Computed values

formula; method; intensity reflection coefficient at 450 nm [%]; intensity reflection coefficient at 550 nm [%]; intensity reflection coefficient at 633 nm [%]; intensity reflection coefficient at 650 nm [%]
κ-NiMo4Zr9; r2SCAN meta-GGA; 57; 59; 61; 62